crystal	space group	system	method	remark	result
Sr<sub>5</sub>N<sub>2</sub>S<sub>2</sub>(100) slab	C2/m	11.3 Å thick	PET-OMat-S+D3(BJ) (machine-learned potential)	-	surface formation energy 0.57 J m⁻²
In<sub>6</sub>P<sub>2</sub>AsSb<sub>3</sub>	Pmm2	-	r2SCAN	-	a 4.435 angstrom; b lattice parameter 4.435 angstrom; c 18.74 angstrom
FeMn<sub>2</sub>Pd<sub>2</sub>Ni<sub>3</sub>	P2/m	-	r2SCAN	not the ground state	v<sub>L</sub> (polycrystal) 5.128 km s⁻¹; polycrystalline transverse sound velocity 2.531 km s⁻¹; elastic-constant Debye temperature T<sub>D</sub> 360.0 K
ordered CdS<sub>0.5</sub>Se<sub>0.5</sub>(001) slab	Pmmn	7.8 Å thick	MS-PBEl	-	ionisation energy 4.97 eV
YNi<sub>2</sub>Zn<sub>4</sub>	-	(100)-oriented slab, thickness ≈ 10 Å, indices referred to the ordered cell, Hg substituted for the outermost Zn	HSE06	doubtful	density of states within about 0.2 eV of the Fermi energy 0.442 states/eV per atom
CoPS	P21/c	(110) surface, 11.3 Å film	HSE06	doubtful: it includes the strain energy of another functional's geometry	surface formation energy 1.98 J m⁻²
ordered Cd<sub>0.2</sub>Hg<sub>0.8</sub>S<sub>0.2</sub>Se<sub>0.8</sub>	I-4m2	-	Stillinger-Weber (force field)	-	polycrystalline shear modulus in the Voigt-Reuss-Hill approximation 22.03 GPa; VRH Young's modulus 58.29 GPa; C<sub>11</sub> 87.17 GPa; C<sub>12</sub> 34.02 GPa; C<sub>13</sub> 43.69 GPa; C<sub>33</sub> 77.21 GPa
ThSe	Pm-3m	-	PBEsol	-	density of states within about 0.2 eV of the Fermi energy 0.551 states/eV per atom; Fermi velocity averaged over the Fermi surface 5.708 10⁵ m/s